DFT results

We ran DFT-HSE06 on Hf2N2O in #139 and found that its calculated widest gap near the Fermi level is 3.012 eV and its calculated gap between filled and empty levels is 3.012 eV.
When a neutral H interstitial in CaLa2Se4 in P2/m (28-atom cell) is calculated with DFT-HSE06, the calculated widest gap near the Fermi level is 2.067 eV and the calculated gap between filled and empty levels is 0.000 eV.